DFT results

InScN₂ [No. 166], (101̄0) in-plane biaxial strain of +2%
functional: PBEsol
remark: without LO-TO splitting
top zone-centre optical mode: 563 cm^-1

LiSbSe₂ [No. 141], (100) in-plane biaxial strain of +1.5%
functional: PET-OMat-S+D3(BJ) (machine-learned potential)
elastic strain energy: 3.430 meV/atom
mean in-plane stress σ∥ (positive = tensile): 1.573 GPa

Co₂PdMn [No. 99]
functional: PET-OMat-S (machine-learned potential)
cell volume per atom: 13 Å³/atom

HfSSe [No. 156], (0001) in-plane biaxial strain of -1.5%
functional: rev-vdW-DF2
calculated minimum direct energy gap: 1.508 eV

Tl2CO3 [P63/mcm]
functional: r²SCAN
E_f: -1.2 eV atom⁻¹
experimental value: Tl2CO3 (C2/m): formation enthalpy = -700 kJ/mol (298 K)

Ge3Si3N8 [P-6], -1% biaxial strain in the (0001) plane
functional: PBEsol
cell volume per atom: 11 Å³/atom

InZn₂As [No. 194], pressurized to 2 GPa
functional: PBEsol
density of states within about 0.2 eV of the Fermi energy: 0.387 states/eV per atom

ZrSnS₂Te₂ [No. 187]
functional: rVV10
cell volume per atom: 27 Å³/atom

Co5Ge2Si3 [P4/mmm], +0.75% biaxial strain in the (001) plane
functional: PBEsol
out-of-plane strain ε⊥ for the (001) orientation: -0.995 %

Pt₅S₇Se₃ [No. 156], +1.6% axial strain in the [11̄00] direction
functional: rev-vdW-DF2
average lateral strain: -0.772 %

RhLaSi₃ [No. 107], lattice parameters set to LaRhGe₃ values
functional: PBEsol
mean nearest-neighbor separation: 2.585 Å
Si-site bond distance averaged over the first neighbor shell: 2.546 Å

wurtzite AlN [P63mc], -1.6% biaxial strain in the (0001) plane
functional: GW (G₀W₀@LDA)
calculated minimum direct energy gap: 6.414 eV
experimental value: unstrained AlN (P63mc): band gap = 6.02 eV

Bi2Ga2SeS3Te2, sheet
functional: PBE
remark: doubtful
electron affinity: 4.9 eV

CuAg₂Co₃ [No. 156]
functional: EAM (force field)
min. optical phonon freq. at Γ (imag. as negative): 23.16 cm^-1

NiPdW₂ [No. 47]
functional: r²SCAN
E_f: 0.2 eV atom⁻¹

TaNbC2 [Imm2]
functional: PBEsol
cell volume per atom: 11 Å³/atom

AlCo₄CuSe₈ [No. 216]
functional: HSE06
calculated VBM–CBM gap: 1.1 eV

Ti3TaSi4 [Pmmm], -1.2% uniaxial strain along [001]
functional: PBEsol
density of states within about 0.2 eV of the Fermi energy: 0.588 states/eV per atom
elastic strain energy: 0.945 meV/atom
applied uniaxial stress (σ > 0 for tension): -1.702 GPa

LiBVO₄ [No. 62]
functional: PBE+U
max. atomic spin moment ms: 1.090 Bohr magnetons

NiPtFeMn [No. 47], (100) in-plane biaxial strain of +2%
functional: PBEsol
remark: not the ground state
cell parameter a: 3.545 Å
b-axis lattice constant: 3.701 Å
c: 3.746 Å
D_calc: 12.32 g/cm^3
mean nearest-neighbor separation: 2.562 Å
minimum distance from Fe to its nearest neighbors: 2.562 Å

Pd₃Na [No. 139], (001) in-plane biaxial strain of +2%
functional: PBEsol
cell parameter a: 4.019 Å
c: 7.695 Å
D_calc: 9.143 g/cm^3
mean nearest-neighbor separation: 2.782 Å
minimum distance from Pd to its nearest neighbors: 2.782 Å
longest Pd bond length in the first coordination shell: 2.842 Å

TaK₂SbO₆ [No. 225]
functional: PBE+U
min. optical phonon freq. at Γ (imag. as negative): 120.9 cm^-1

SiSn [Iba2]
functional: rSCAN
cell volume per atom: 25 Å³/atom

TiSnPb₂O₆ [No. 25], applied [100]–[001] shear of +6.75%
functional: PBEsol
conduction-band effective mass: 0.73 m0